Simulation summary

| formula | symmetry | system | method | volume [Å³/atom] |
|---|---|---|---|---|
| Zr$_{2}$W$_{2}$C$_{3}$ | R3m | - | r²SCAN | 12.7 |
| ordered In$_{0.8}$Ga$_{0.2}$P | Imm2 | -3.6% uniaxial strain along [001] | r²SCAN | 24.3 |
| WReS$_{3}$Se | P3m1 | - | PBE+D3(BJ) | 17.9 |
| Ta5MoN6 | P-6m2 | +1.2% biaxial strain in the (0001) plane | GGA-PBEsol | 10.7 |